Calculations on ordered BiClI1.5Br0.5 (P1, No. 1) with rVV10 yield an effective mass of electrons of 0.53 m_e.

Calculations on HfCdNa2Se2Te2 (Fmm2, No. 42) with r2SCAN+D3(BJ) (remark: doubtful) yield an effective mass of electrons of 0.48 m_e.

With rVV10, we obtain for InGa2TeSSe (Cm) an effective mass of electrons of 0.18 m_e.

Calculations on CdGe2Cl6 (C2/m, No. 12) with r2SCAN+rVV10 yield an effective mass of electrons of 0.69 m_e.

Calculations on In5As3S2O (Pmm2, No. 25) with r2SCAN meta-GGA yield an effective mass of electrons of 0.10 m_e.

With r2SCAN meta-GGA, we obtain for AlAgSiSe4 (I-4, No. 82) an effective mass of electrons of 0.25 m_e.

Calculations on Zn4S2SeTe (Pm) with r2SCAN meta-GGA yield an effective mass of electrons of 0.17 m_e.

With MS-PBEl, we obtain for TiCdLiNaO4 (I-4, No. 82) an effective mass of electrons of 0.66 m_e.